Simulation summary

Crystal & Space group & Case & Method & Volume [Å³/atom] \\
\hline
Cr2C & Fddd & -3% biaxial strain in the (001) plane & DFT-r2SCAN & 8 \\